Calculated properties

compound  symmetry  system  theory  result
NaAg4Br5  I4/mmm  -  r2SCAN+D3(BJ)-ATM  mean electronic relative permittivity 4.652; long-wavelength refractive index (mean over directions) 2.157; birefringence (extraordinary less ordinary index) -0.025
tetragonal GaTiSc2C  P4/mmm, tetragonal  -  DFT-PBEsol  bulk modulus 124 GPa
rhombohedral Be2HgCd2Te5  R3m, rhombohedral  -  DFT-PBEsol  volume 29 Å³ per atom
triclinic Al5Ge3  P1, triclinic  same cell size and shape as Si5Ge3  DFT-HSE06  computed band gap 0.0 eV